With Stillinger-Weber (force field), we obtain for ordered CdS₀.₂₅Se₀.₂₅Te₀.₅ [No. 121] an elastic stiffness constant C44 of 30.55 GPa, a ν_VRH of 0.276, a longitudinal sound speed in the polycrystalline material of 3.813 km s⁻¹, a speed of sound (shear waves, polycrystal) of 2.122 km s⁻¹ and a θD^el of 226.6 K. Calculations on CsAcTe₂ [No. 194] with PET-MAD-S 1.6 (machine-learned potential) yield an elastic stiffness constant C44 of 15.22 GPa, a ν_VRH of 0.233, a longitudinal sound speed in the polycrystalline material of 2.768 km s⁻¹, a speed of sound (shear waves, polycrystal) of 1.632 km s⁻¹ and a θD^el of 150.9 K.